{"formula": "ordered Hf₀.₅Zr₀.₅O₂", "sg": "Pc, no. 7", "case": "Ge at the Hf position (Ge_Hf), net spin 1 μB at charge +1 and 0 μB at charge 0", "xc": "r2SCAN + one-dimensional multiphonon theory with HSE06 coupling", "remark": "the host also self-traps holes; from an extrapolated curve; such values missed their lab check badly, and real capture can be far faster", "direct MPE hole capture cross section at 300 K (initial charge 0) [cm²]": 2.8e-18}
{"formula": "A-lanthanum oxide", "case": "Sr at the La position (Sr_La), net spin 1 μB at charge 0 and 0 μB at charge -1", "xc": "HISS + one-dimensional multiphonon theory with HSE06 coupling", "remark": "the same atoms are lower as another defect; the host also self-traps holes; other routes probably dominate; such values missed their lab check badly, and real capture can be far faster", "direct MPE hole capture cross section at 300 K (initial charge -1) [cm²]": 1.4e-14}
{"formula": "monoclinic zirconia", "sg": "P2₁/c, no. 14", "case": "N at the O position (N_O), on the O site with 3 Zr neighbours at a mean 2.09 Å, net spin 0 μB at charge +3 and 1 μB at charge +2, in a metastable form at charge +2", "xc": "HSE06 + one-dimensional multiphonon theory", "remark": "one charge is never the lowest (negative U); the spin is unsure; a lower electronic state was found; the carrier changes its orbital on the way; one vibration describes it poorly; from an extrapolated curve; near or past the s-wave limit, so it only shows fast capture; such values missed their lab check badly, and real capture can be far faster", "direct multiphonon electron capture cross-section at 300 K, charge state +3 [cm²]": 2.5e-13, "direct multiphonon electron capture cross-section at 150 K, charge state +3 [cm²]": 4.7e-13, "direct multiphonon electron capture cross-section at 450 K, charge state +3 [cm²]": 1.7e-13, "direct multiphonon rate coefficient for electron capture at T = 300 K into the defect with initial charge q = +3 [cm³/s]": 1.7e-06, "E_a of the electron capture cross section around 300 K, defect initially in charge state +3 [eV]": -0.02}
{"formula": "alpha-alumina", "sg": "R3̄c, no. 167", "case": "Ag at the Al position (Ag_Al), net spin 1 μB at charge -1 and 0 μB at charge -2", "xc": "r2SCAN + one-dimensional multiphonon theory with HSE06 coupling", "remark": "from an extrapolated curve; other routes probably dominate; such values missed their lab check badly, and real capture can be far faster", "direct MPE hole capture cross section at 300 K (initial charge -2) [cm²]": 6.8e-21}
{"formula": "hexagonal gallium nitride", "case": "H at an interstitial site neighboring O at the N position (Hᵢ–O_N), net spin 1 μB at charge +1 and 0 μB at charge 0, in a metastable form at charge +1", "xc": "DD-r2SCAN + one-dimensional multiphonon theory with HSE06 coupling", "remark": "one charge is never the lowest (negative U); the pair isn't bound at some charges; from an extrapolated curve; such values missed their lab check badly, and real capture can be far faster", "direct MPE hole capture cross section at 300 K (initial charge 0) [cm²]": 1.7e-15}
{"formula": "diamond cubic Si", "sg": "Fd-3m", "case": "Pt on Si's site next to Se on Si's site, net spin 1 μB at charge +1 and 2 μB at charge 0", "xc": "HISS + one-dimensional multiphonon theory with HSE06 coupling", "remark": "the spin is unsure; from an extrapolated curve; other routes probably dominate; such values missed their lab check badly, and real capture can be far faster", "direct multiphonon electron capture cross-section at 300 K, charge state +1 [cm²]": 4.3e-19, "direct MPE hole capture cross section at 300 K (initial charge 0) [cm²]": 5.1e-24}
{"formula": "beta-gallium oxide", "sg": "C2/m, no. 12", "case": "O self-interstitial neighboring H at an interstitial site (Oᵢ–Hᵢ), net spin 1 μB at charge +2 and 0 μB at charge +1", "xc": "DD-r2SCAN + one-dimensional multiphonon theory with HSE06 coupling", "remark": "the pair isn't bound at some charges; the host also self-traps holes; other routes probably dominate; the repulsion is overstated; such values missed their lab check badly, and real capture can be far faster", "direct MPE hole capture cross section at 300 K (initial charge +1) [cm²]": 7.4e-22}
{"formula": "monoclinic hafnium oxide", "sg": "P2₁/c, no. 14", "case": "vacant O site neighboring N at the O position (Vac_O–N_O), on the O site with 3 Hf neighbours at a mean 2.08 Å and the O site with 3 Hf neighbours at a mean 2.08 Å, net spin 0 μB at charge +3 and 1 μB at charge +2, in a metastable form at charge +2", "xc": "r2SCAN + one-dimensional multiphonon theory with HSE06 coupling", "remark": "one charge is never the lowest (negative U); from an extrapolated curve; other routes probably dominate; depends on where the coupling is taken; such values missed their lab check badly, and real capture can be far faster", "direct multiphonon electron capture cross-section at 300 K, charge state +3 [cm²]": 5.2e-15}
{"formula": "4H-silicon carbide", "case": "C self-interstitial neighboring Mg at the Si position (Cᵢ–Mg_Si), on the quasi-cubic site of Si, net spin 0 μB at charge +2 and 1 μB at charge +1, in a metastable form at charge +2", "xc": "HSE06 + one-dimensional multiphonon theory", "remark": "it has rearranged away from the named sites; the same atoms are lower as another defect; such values missed their lab check badly, and real capture can be far faster", "direct MPE hole capture cross section at 300 K (initial charge +1) [cm²]": 2.1e-17, "direct MPE hole capture cross section at 150 K (initial charge +1) [cm²]": 3.9e-18, "direct MPE hole capture cross section at 450 K (initial charge +1) [cm²]": 4.2e-17, "C_p (300 K, direct multiphonon capture, defect charge q = +1 before capture) [cm³/s]": 1.9e-10, "apparent activation energy E_σ for hole capture at charge +1, from the cross-section near 300 K [eV]": 0.05}
{"formula": "β-Si3N4", "sg": "P63/m", "case": "Al on Si's site next to Si on N's site, on the N site with 3 Si neighbours at a mean 1.74 Å, net spin 0 μB at charge 0 and 1 μB at charge -1, in a metastable form at charge 0", "xc": "r2SCAN + one-dimensional multiphonon theory with HSE06 coupling", "remark": "one charge is never the lowest (negative U); the pair isn't bound at some charges; such values missed their lab check badly, and real capture can be far faster", "direct multiphonon electron capture cross-section at 300 K, charge state 0 [cm²]": 2.5e-19}
{"formula": "antiferrodistortive strontium titanate", "case": "Mn at the Ti position (Mn_Ti), net spin 3 μB at charge 0 and 4 μB at charge -1", "xc": "HISS + one-dimensional multiphonon theory with HSE06 coupling", "remark": "the carrier changes its orbital on the way; depends on the cell's size; may include a distortion of the host itself; from an extrapolated curve; such values missed their lab check badly, and real capture can be far faster", "direct multiphonon electron capture cross-section at 300 K, charge state 0 [cm²]": 4.1e-16}
{"formula": "InGaZnO4", "sg": "P2/m", "case": "N on O's site next to interstitial H, with its cations ordered, on the O site with 2 Ga + 2 Zn neighbours at a mean 2.03 Å, net spin 1 μB at charge +3 and 0 μB at charge +2, in a metastable form at charge +2", "xc": "HSE06 + one-dimensional multiphonon theory", "remark": "one charge is never the lowest (negative U); the pair isn't bound at some charges; other routes probably dominate; depends on where the coupling is taken; such values missed their lab check badly, and real capture can be far faster", "direct multiphonon electron capture cross-section at 300 K, charge state +3 [cm²]": 1.3e-15, "direct multiphonon electron capture cross-section at 150 K, charge state +3 [cm²]": 1.5e-15, "direct multiphonon electron capture cross-section at 450 K, charge state +3 [cm²]": 1.2e-15, "direct multiphonon rate coefficient for electron capture at T = 300 K into the defect with initial charge q = +3 [cm³/s]": 3.1e-08, "E_a of the electron capture cross section around 300 K, defect initially in charge state +3 [eV]": 0.00}
{"formula": "wurtzite aluminum nitride", "sg": "P6₃mc, no. 186", "case": "H at an interstitial site neighboring Sc at the Al position (Hᵢ–Sc_Al), net spin 0 μB at charge +1 and 1 μB at charge 0, in a metastable form at charge +1", "xc": "HISS + one-dimensional multiphonon theory with HSE06 coupling", "remark": "one charge is never the lowest (negative U); one vibration describes it poorly; depends on where the coupling is taken; such values missed their lab check badly, and real capture can be far faster", "direct MPE hole capture cross section at 300 K (initial charge 0) [cm²]": 3.4e-16}
{"formula": "MgO (magnesium oxide)", "sg": "Fm3̄m, no. 225", "case": "Co at the Mg position (Co_Mg), net spin 3 μB at charge 0 and 2 μB at charge -1", "xc": "HISS + one-dimensional multiphonon theory with HSE06 coupling", "remark": "other routes probably dominate; such values missed their lab check badly, and real capture can be far faster", "direct multiphonon electron capture cross-section at 300 K, charge state 0 [cm²]": 1.4e-20}
{"formula": "quartz (silica)", "sg": "P3₂21, no. 154", "case": "P at the Si position neighboring P at the Si position (P_Si–P_Si), net spin 0 μB at charge +2 and 1 μB at charge +1", "xc": "HISS + one-dimensional multiphonon theory with HSE06 coupling", "remark": "one charge is never the lowest (negative U); the pair isn't bound at some charges; one vibration describes it poorly; from an extrapolated curve; near or past the s-wave limit, so it only shows fast capture; such values missed their lab check badly, and real capture can be far faster", "direct multiphonon electron capture cross-section at 300 K, charge state +2 [cm²]": 1.3e-12}
{"formula": "rutile (titanium dioxide)", "case": "Rh at the Ti position (Rh_Ti), net spin 2 μB at charge +1 and 1 μB at charge 0, in a metastable form at charge +1 and 0", "xc": "HISS + one-dimensional multiphonon theory with HSE06 coupling", "remark": "depends on the cell's size; the host also self-traps holes; other routes probably dominate; such values missed their lab check badly, and real capture can be far faster", "direct MPE hole capture cross section at 300 K (initial charge 0) [cm²]": 5.2e-17}
{"formula": "wurtzite zinc oxide", "case": "H at an interstitial site neighboring a vacant Zn site (Hᵢ–Vac_Zn), net spin 2 μB at charge +1 and 1 μB at charge 0", "xc": "HISS + one-dimensional multiphonon theory with HSE06 coupling", "remark": "such values missed their lab check badly, and real capture can be far faster", "direct MPE hole capture cross section at 300 K (initial charge 0) [cm²]": 1.1e-14}
{"formula": "cubic BAs", "sg": "F-43m", "case": "Cr on B's site, net spin 2 μB at charge +1 and 3 μB at charge 0", "xc": "DD-r2SCAN + one-dimensional multiphonon theory with HSE06 coupling", "remark": "may be a broken-symmetry spin state; from an extrapolated curve; such values missed their lab check badly, and real capture can be far faster", "direct MPE hole capture cross section at 300 K (initial charge 0) [cm²]": 6.6e-15}
{"formula": "cubic gallium arsenide", "case": "vacant Ga site neighboring Te at the As position (Vac_Ga–Te_As), net spin 1 μB at charge -1 and 0 μB at charge -2", "xc": "r2SCAN + one-dimensional multiphonon theory with HSE06 coupling", "remark": "depends on the cell's size; other routes probably dominate; such values missed their lab check badly, and real capture can be far faster", "direct multiphonon electron capture cross-section at 300 K, charge state -1 [cm²]": 9.4e-22}
{"formula": "cubic gallium phosphide", "case": "P on the Ga site (P_Ga), net spin 0 μB at charge 0 and 1 μB at charge -1", "xc": "r2SCAN + one-dimensional multiphonon theory with HSE06 coupling", "remark": "such values missed their lab check badly, and real capture can be far faster", "direct multiphonon electron capture cross-section at 300 K, charge state 0 [cm²]": 4e-14}
{"formula": "Si2N2O", "sg": "Cmc21", "case": "Ti on Si's site, net spin 0 μB at charge 0 and 1 μB at charge -1", "xc": "HISS + one-dimensional multiphonon theory with HSE06 coupling", "remark": "such values missed their lab check badly, and real capture can be far faster", "direct multiphonon electron capture cross-section at 300 K, charge state 0 [cm²]": 2.3e-23}
{"formula": "bixbyite indium oxide", "sg": "Ia3̄, no. 206", "case": "Se at the O position (Se_O), net spin 0 μB at charge +6 and 1 μB at charge +5", "xc": "HSE06 + one-dimensional multiphonon theory", "remark": "it has rearranged away from the named sites; one charge is never the lowest (negative U); an unsure charge correction; one vibration describes it poorly; from an extrapolated curve; near or past the s-wave limit, so it only shows fast capture; such values missed their lab check badly, and real capture can be far faster", "direct multiphonon electron capture cross-section at 300 K, charge state +6 [cm²]": 1.1e-13, "direct multiphonon electron capture cross-section at 150 K, charge state +6 [cm²]": 1.3e-13, "direct multiphonon electron capture cross-section at 450 K, charge state +6 [cm²]": 1e-13, "direct multiphonon rate coefficient for electron capture at T = 300 K into the defect with initial charge q = +6 [cm³/s]": 2.7e-06, "E_a of the electron capture cross section around 300 K, defect initially in charge state +6 [eV]": 0.00}